Calculated properties

diamond (carbon), Mg interstitial by DD-RSH-CAM -> d_min(Mg–C), q = +2 1.72 angstrom, d_min(Mg–C), q = +1 1.71 angstrom, d_min(Mg–C), q = 0 1.71 angstrom